Simulation summary

Crystal	Symmetry	System	Functional	Remark	Surface energy per unit area [J/m²]
Sc2InTe	P6_3/mmc	(20-21) surface plane	r2SCAN+rVV10	perhaps lowered by a distortion	0.81
K8Ag8Bi7ScCl40	P-1	(010) surface plane	r²SCAN	-	0.19
Pr3GaO6	Cmc2_1	(021) surface plane	r2SCAN+rVV10	-	1.45
Mg4MnO5	Immm	(105) surface plane	r²SCAN	-	1.00
Li3AuNb8O22	P1	(001) surface	r²SCAN	-	0.85
SbXe8I7F56	I4	(103) surface plane	r2SCAN+rVV10	-	0.15
K4MgBr6	R-3c	(01-12) surface	r2SCAN+rVV10	-	0.31
Fe9O10	P-1	(120) surface plane	r2SCAN+U+rVV10	-	1.05
NaBiSe2	R-3m	(21-34) surface plane	r²SCAN	-	0.36
KBS2	R-3c	(01-12) surface plane	r²SCAN	-	0.21
Sb4TeS2	R-3m	(10-11) surface plane	r2SCAN+D4	-	0.40
Sc2Ni6Ge	C2/m	(111) surface plane, ISPIN = 1	r²SCAN	-	1.94
BaMg2Au3	P6/mmm	(30-31) surface plane	r²SCAN	-	0.70
Sc2Se2S	C2/m	(10-1) surface	r2SCAN+rVV10	-	0.63
CaZn15Si8O40	P1	(111) surface plane	r²SCAN	may be polar	1.03
Ti4Cu2In5	P2/m	(10-1) surface plane	r²SCAN	-	1.03
Ti2Nb3Mo4	I4/mmm	(101) surface plane	r²SCAN	-	2.53
Zr3Cu2Zn	Fd-3m	(110) surface plane	r²SCAN	-	1.75
Sr4GaSb	Pnma	(001) surface	r2SCAN+rVV10	-	0.65
chalcopyrite LiAlTe2	-	(110) surface plane	r2SCAN+rVV10	-	0.49
LiGeSbTe3	P3m1	(10-12) surface	r2SCAN+rVV10	-	0.34
La3NbO7	Cmcm	(101) surface plane	r²SCAN	-	0.88
CaBiTaO5	P21/c	(011) surface	r²SCAN	-	0.77
CsTaN2	I-42d	(101) surface	r2SCAN+rVV10	may be polar	1.51